{"formula": "rutile SnO2", "case": "(v_{O} + Zn_{Sn}) complex, charge +1, spin 1/2, about Cs symmetry, nucleus: Sn with 6 O at 2.01 to 2.08 Å, 4.72 Å from the atom with the most spin", "xc": "r²SCAN on HSE06 geometries", "site spin magnetisation (Voronoi-cell integration) [electrons]": -0.001}
{"formula": "cubic Y2O3", "sg": "Ia-3", "case": "Fe on Y's site, charge -2, spin 3/2, on the Y site with 6 O at a mean 2.28 Å, about C1 symmetry, nucleus: Y with 6 O at 2.23 to 2.35 Å, 3.27 Å from the atom with the most spin", "xc": "DD-PBE0 on HSE06 geometries", "site spin magnetisation (Voronoi-cell integration) [electrons]": -0.063}
{"formula": "monoclinic HfO2", "sg": "P21/c", "case": "F on O's site next to Sr on Hf's site, charge 0, spin 1/2, on the O site with 3 Hf at a mean 2.08 Å, about C1 symmetry, nucleus: Hf with 7 O at 2.04 to 2.23 Å, 3.08 Å from the atom with the most spin", "xc": "r²SCAN on HSE06 geometries", "remark": "this charge is never the stable one", "site spin magnetisation (Voronoi-cell integration) [electrons]": -0.004}
{"formula": "zinc-blende GaP", "sg": "F-43m", "case": "Pt on Ga's site, charge -2, spin 1/2, about Cs symmetry, nucleus: P with 4 Ga at 2.35 to 2.38 Å, 5.88 Å from the atom with the most spin", "xc": "HSE06", "site spin magnetisation (Voronoi-cell integration) [electrons]": 0.013, "atomic s spin population ρs (PAW sphere) [electrons]": 0.002, "PAW-sphere p spin population of the atom [electrons]": 0.006}
{"formula": "beta-Ga2O3", "sg": "C2/m, No. 12", "case": "(S_{O} + N_{O}) complex, charge 0, spin 1/2, on the O site with 3 Ga at a mean 1.91 Å and the O site with 3 Ga at a mean 1.87 Å, about C1 symmetry, nucleus: Ga with 4 O at 1.83 to 1.86 Å, 3.29 Å from the atom with the most spin", "xc": "DD-PBE0 on HSE06 geometries", "remark": "this charge is never the stable one", "site spin magnetisation (Voronoi-cell integration) [electrons]": -0.001}
{"formula": "wurtzite GaN", "case": "(F_{N} + Al_{Ga}) complex, charge +1, spin 1/2, about Cs symmetry, nucleus: F with 1 Al at 1.81 Å, part of the defect, 2.66 Å from the atom with the most spin", "xc": "r²SCAN on HSE06 geometries", "remark": "this charge is never the stable one", "site spin magnetisation (Voronoi-cell integration) [electrons]": 0.127}
{"formula": "tetragonal SrTiO3", "sg": "I4/mcm", "case": "Pt on Ti's site, charge +1, spin 1/2, about C1 symmetry, nucleus: Ti with 6 O at 1.84 to 2.07 Å, 3.98 Å from the atom with the most spin", "xc": "HSE06", "remark": "some of the distortion may be the host's own", "site spin magnetisation (Voronoi-cell integration) [electrons]": -0.004, "PAW-sphere p spin population of the atom [electrons]": -0.001, "integrated d spin density inside the atomic PAW sphere [electrons]": -0.004}
{"formula": "4H-SiC", "case": "point defect Si_{i}, 4H polytype, charge +1, spin 1/2, about C1 symmetry, nucleus: C with 4 Si at 1.87 to 1.90 Å, 6.64 Å from the atom with the most spin", "xc": "PBEsol on HSE06 geometries", "remark": "this charge is never the stable one; probably depends on the cell's size; sensitive to the k-mesh", "site spin magnetisation (Voronoi-cell integration) [electrons]": 0.013}